First-principles data

the ruthenium nickel aluminum germanide Ru4NiAl2Ge3 [Cm, no. 8] was studied in HSE12, where its D(E) averaged from about 0.4 eV below to about 0.4 eV above E_F equals 0.227 states/eV per atom. Within r²SCAN, Ru substituting for Rh in Sr2Rh2Ga3 [C2/m] (1 in 8) (remark: doubtful: the cells may differ in a second way, such as a distortion that only some of them made, so their differences needn't come from the stated change) is found to have a D(E) averaged from about 0.4 eV below to about 0.4 eV above E_F of 0.410 states/eV per atom. Neutral Vac_Cr in intermetallic Mo3Cr [Pm-3n, no. 223] (simulation box of 32 atoms) was studied in PBEsol, where its D(E) averaged from about 0.4 eV below to about 0.4 eV above E_F equals 0.832 states/eV per atom. Within r2SCAN+rVV10, Au_Pt in intermetallic Pt4Cu3Al [C2/m, no. 12] (substituted fraction x = 1/16) is found to have a D(E) averaged from about 0.4 eV below to about 0.4 eV above E_F of 0.384 states/eV per atom. La2PtPd3Al4 [P-4m2] was studied in r2SCAN+rVV10, where its D(E) averaged from about 0.4 eV below to about 0.4 eV above E_F equals 0.687 states/eV per atom. Within HSE06, the niobium titanium selenide NbTi2Se6 [C2/m, no. 12] is found to have a D(E) averaged from about 0.4 eV below to about 0.4 eV above E_F of 0.324 states/eV per atom. the hafnium manganese nitride Hf3MnN [Cmcm, no. 63] was studied in PBEsol, where its D(E) averaged from about 0.4 eV below to about 0.4 eV above E_F equals 0.871 states/eV per atom. Mg_In in intermetallic Zr6CoIn2 [P-62m, no. 189] (doped with 25% magnesium) was studied in LDA, where its D(E) averaged from about 0.4 eV below to about 0.4 eV above E_F equals 1.171 states/eV per atom. Within r²SCAN, Ti_Nb (site 1 of 2) in hafnium niobium carbide Hf2Nb3C5 [C2/m, no. 12] (substituted fraction x = 1/9) is found to have a D(E) averaged from about 0.4 eV below to about 0.4 eV above E_F of 0.273 states/eV per atom. Neutral Vac_S in aluminum tin sulfide AlSnS2 [R-3m, no. 166] (simulation box of 28 atoms) was studied in LDA, where its D(E) averaged from about 0.4 eV below to about 0.4 eV above E_F equals 0.132 states/eV per atom. A neutral La interstitial in La3Pt4Ge2Si2 [Immm] (33-atom cell) was studied in PBEsol, where its D(E) averaged from about 0.4 eV below to about 0.4 eV above E_F equals 0.599 states/eV per atom. ordered LaTa2Si0.5Ge1.5C [I4mm, no. 107] was studied in r2SCAN-L, where its D(E) averaged from about 0.4 eV below to about 0.4 eV above E_F equals 0.540 states/eV per atom.